Simulation summary

1. NiSi2 (Fm-3m, no. 225), Os substitutional on Ni (OsNi): r2SCAN Bader charge of Os -1.92 e, magnetic moment of Os 0 μB, relaxation volume 4.7 Å³, shortest Os-Si distance 2.41 Å